First-principles data

pristine copper (111) substrate, surface Cu atom (bonded to 9 Cu, and to O of the adsorbate; level with the adsorbate-free surface's top heavy atom; one of 2 alike) beside intact adsorbed W(CO)6, adsorption density 1.14 nm⁻² by PBEsol ΔSCF on r²SCAN+rVV10 geometries (remark: its lab check passed, but had no case like this; at best metastable, as a reacted form is lower) -> core-level Cu 2p3/2 binding energy (from the Fermi level, calibrated to one measured line) 932.63 eV, core-level Cu 2p3/2 binding-energy shift (relative to the substrate's own line) -0.19 eV